## gaseous AcOMe, name: methyl acetate
ωB97M-V//ωB97X-D3(BJ) results
remark: the ion is at best metastable
O 2p share of the extra electron's orbital in the fragmented anion: 87 %
C 2p share of the extra electron's orbital in the fragmented anion: 9 %
root-mean-square radius of the extra electron's orbital in the fragmented anion: 1.3 Å

## gaseous C2F5CH2OH, name: 2,2,3,3,3-pentafluoro-1-propanol
ωB97M-V//ωB97X-D3(BJ) results
O 2p share of the extra electron's orbital in the fragmented anion: 60 %
C 2p share of the extra electron's orbital in the fragmented anion: 24 %
F 2p share of the extra electron's orbital in the fragmented anion: 9 %
root-mean-square radius of the extra electron's orbital in the fragmented anion: 1.7 Å